{"compound": "Mo₄W₅", "space_group": "C2/m", "method": "r2SCAN", "mean distance from the Mo site to its 8 nearest neighbours [Å]": 2.740}
{"compound": "MoPt₂Se₅Te", "space_group": "Cm", "method": "r2SCAN+rVV10", "mean distance from the Mo site to its 8 nearest neighbours [Å]": 2.715}
{"compound": "MoPtSe₂Te₂", "space_group": "Cm", "method": "r2SCAN+rVV10", "mean distance from the Mo site to its 8 nearest neighbours [Å]": 2.745}